Simulation summary

Crystal	Symmetry	System	Functional	Volume per atom [Å³/atom]
trigonal AuCu5Sn6	P-3m1	biaxial ε∥ = -1.5%, (10-10) plane	PET-OMat-S (machine-learned potential)	20